Simulation summary

Within r²SCAN-D4//ωB97X-D3(BJ), the reaction HfCl$_4$(PH$_3$)(g) + e⁻ → HfCl$_3$(PH$_3$)⁻(g) + Cl(g) (remark: not checked against measurements; a ground state's spin is unsure) is found to have a thermochemical threshold energy at 0 K of 3.86 eV. Within r²SCAN+rVV10, the reaction MoCl5 → MoCl4* + Cl* at a full inhibitor layer of butylphosphonic acid (bound by BuPO3H2 → PC4H10O3* + H*; 3.8 per nm²), less one molecule per cell, on bare C54-TiSi2(001) (1.57 nm² cell) (remark: not checked against measurements; an unconfirmed saddle; other bonds change too; the slab has a lower form) is found to have a transition-state energy (relative to the separated reactants) of -2.85 eV and a shift of the transition-state energy by the inhibitor (inhibited less uninhibited surface, each at its best site) of 4.40 eV.